Calculated properties

Task: estimate the DFT-r2SCAN result for rubidium thallium scandium fluoride (RbTl2ScF6) [#14].
Answer: minimum scandium–fluorine bond distance d_min 2.02 Å, minimum thallium–fluorine bond distance d_min 2.73 Å and minimum rubidium–fluorine bond distance d_min 2.74 Å

Q: What does DFT-r2SCAN give for Zr7Ir3 intermetallic [#186]?
A: The modulus of rigidity (G) is 36.8 GPa, the Young's modulus is 100 GPa, the ν is 0.36, the ρ_calc is 9.52 g/cc, the bulk modulus of elasticity is 123 GPa and the elastic anisotropy (universal index) is 0.12.

Q: What does DFT-HSE06 give for magnesium vanadium oxide (MgV2O6) [#15]?
A: The calculated bandgap is 4.4 eV.

Task: estimate the r2SCAN+rVV10 result for lanthanum bismuth antimonide (La4Bi3Sb) [#13].
Answer: average Bader charge of La 1.57 e, average Bader charge of Bi -1.55 e and average Bader charge of Sb -1.63 e

Q: What does DFT-r2SCAN give for Ti8ZnBi2 intermetallic [#12]?
A: The 46 component of the elastic stiffness tensor in Voigt notation is -2.0 GPa.

Task: estimate the DFT-r2SCAN result for V2RuGa [Immm].
Answer: 11 component of the elastic stiffness tensor in Voigt notation 256 GPa, 12 component of the elastic stiffness tensor in Voigt notation 103 GPa, 13 component of the elastic stiffness tensor in Voigt notation 172 GPa, 22 component of the elastic stiffness tensor in Voigt notation 243 GPa, 23 component of the elastic stiffness tensor in Voigt notation 110 GPa and 33 component of the elastic stiffness tensor in Voigt notation 313 GPa

Task: estimate the DFT-r2SCAN result for Y6Ag5Ga intermetallic [#65].
Answer: unscreened free-electron (Drude) plasma energy 3.26 eV, minimum Drude plasma frequency over polarization directions 3.15 eV, lowest plasmon frequency 11.52 eV, −Re(ε)/Im(ε) at a wavelength of 633 nm 0.27, solar-weighted absorptance of an optically thick sample 43 % and visible light transmission (VLT) through a 10 nm film 44 %

Q: What does DFT-r2SCAN give for VW5Mo6 intermetallic [#71]?
A: The unscreened free-electron (Drude) plasma energy is 7.09 eV, the minimum Drude plasma frequency over polarization directions is 6.98 eV, the lowest plasmon frequency is 15.53 eV, the solar-weighted absorptance of an optically thick sample is 36 %, the visible light transmission (VLT) through a 10 nm film is 17 % and the width of the hyperbolic frequency range is 0.00 eV.